We ran DFT-HSE06 on Ge1 Si5 Sn6 (P3m1) (remark: doubtful: it includes the strain energy of another functional's geometry) and found that its E$_{form}$ is 0.16 eV atom⁻¹.

We ran DFT-HSE06 on Se1 Te5 Y4 (C2/m) (remark: doubtful) and found that its theoretical lowest direct bandgap is 0.435 eV.

When Cl3 Cs2 F2 Zn1 (Amm2) (uniaxial [010] strain of +0.5%) is calculated with DFT-PBEsol, the V/N is 26.2 A^3/atom.

We ran DFT-PBEsol on LaLuO3 (P3m1) (-1.5% uniaxial strain along [11-20]) and found that its lowest Γ-point phonon frequency excluding acoustic modes (imaginary reported as negative) is 98.23 cm^-1, its average electronic part of the relative permittivity is 4.775 and its n$_∞$ (orientational average) is 2.185.

We ran DFT-PBEsol on LaCo (Cmcm) and found that its E$_{form}$ is -0.06 eV atom⁻¹.

When Mg2 N3 Ta1 (C2/c) (uniaxial [010] strain of +0.75%) is calculated with DFT-HSE06, the theoretical lowest direct bandgap is 3.451 eV, the hole eff. mass (directional harmonic avg.) is 0.589 m₀, the energy relative to the unstrained structure is 0.239 meV per atom and the tension-positive uniaxial stress is 0.906 GPa.

We ran PET-OMat-S (machine-learned potential) on Al1 La1 Li1 Y1 (P4mm) and found that its V/N is 26.5 A^3/atom.

We ran DFT-PBEsol on Co3 Mn2 Ni3 Pt4 (P2/m) and found that its E$_{form}$ is -0.04 eV atom⁻¹.